DFT results

At the r²SCAN level, Hf2Mn3Co (space group P63/mmc) (remark: the magnetic order is undecided) shows a maximum on-site magnetic moment of 3.04 Bohr magnetons, a saturation magnetization of 1.04 T, a spin polarization ratio at the Fermi energy (absolute value) of 19 % and an energetic preference for ferromagnetism over the lowest-lying alternative ordering of 1 meV per magnetic atom.

According to HSE06, manganese metagermanate (space group R3c) has a calculated E$_{g}$^dir of 2.62 eV and a calculated E$_{g}$^SOC of 2.61 eV.

According to r²SCAN, YPaO$_{4}$ (space group I4$_{1}$/amd) has a magnetization M of 0.0 μB/atom.

According to r²SCAN, MoMnFe (space group P4122) has a maximum on-site magnetic moment of 2.84 Bohr magnetons, a saturation magnetization of 0.68 T, a spin polarization ratio at the Fermi energy (absolute value) of 15 % and an energetic preference for ferromagnetism over the lowest-lying alternative ordering of -51 meV per magnetic atom.

According to r²SCAN, Li$_{2}$MnScCrO$_{5}$ (space group Cc) has an elastic shear modulus of 63 GPa and an elastic modulus of 162 GPa.

At the r²SCAN level, Sc$_{2}$Rh$_{4}$IrAlB$_{2}$ (space group P4/mbm) shows an elastic shear modulus of 112 GPa and an elastic modulus of 286 GPa.

According to r²SCAN, TlAgSe (space group Pnma) has a mass density of 8.74 g/cm³, an energy above the lowest-energy combination of other phases of -10 meV per atom and an E$_{coh}$ of 2.81 eV per atom. Experiment gives TlAgSe (Pnma) a density of 8.93 g/cm³ (TiNiSi type, X-ray diffraction).

According to r²SCAN, SrCuO$_{2}$ (space group P6/mmm) has a net magnetization μ₀M with unconstrained spin directions of 0.00 T and an E$_{FM}$ − E$_{min}$ (minimum over collinear and non-collinear orders) of 35 meV per magnetic atom.